First-principles data

Compound  System  Functional  Remark  log10(rate on oxidised TiN / rate on HfO2) at 150 °C  log10(rate on oxidised TiN / rate on HfO2) at 250 °C  log10(rate on oxidised TiN / rate on HfO2) at 350 °C
TiN(111) bearing a full monolayer of O on the next N sites, one third of them capped with H, vs. amorphous HfO2 at 6.7 OH/nm²  initial uptake of tetrakis(dimethylamido)hafnium after the inhibitor butanethiol (100 Pa; a layer with a one-molecule gap in each cell wherever it stays), 10 Pa precursor partial pressure  transition-state theory on optB88-vdW//r2SCAN+rVV10 (no better than guessing on published processes)  r2SCAN+rVV10 missed its lab check on sticking probabilities; first steps on ideal surfaces, not a film's selectivity; one patch of a glass that a learned potential made; this approach missed its lab check on selectivity; uptake on HfO2 is rough; uptake on oxidised TiN is rough  0.0  0.0  0.4